Task: estimate the DFT-LDA result for SnSb2Te4 (space group R-3m) (+2.4% biaxial strain in the (0001) plane, other dimensions held).
Answer: lowest optical phonon frequency at Γ (imaginary shown as negative) 34.62 1/cm

Q: What does GGA-PBEsol give for PbCdSSe (space group P3m1) (remark: without LO-TO splitting)?
A: The highest-frequency Γ mode without LO–TO splitting is 293 1/cm.

Task: estimate the HSE06 hybrid DFT result for Rh4CuAl5 (space group P-6m2).
Answer: V/N 14 Å^3/atom

Task: estimate the HISS+SOC result for chalcopyrite-type ZnSnP<sub>2</sub> (+3% uniaxial strain parallel to [110]).
Answer: computed VBM–CBM gap 1.9 eV
When unstrained ZnSnP2 (I-42d) is measured, the band gap is 1.66 eV.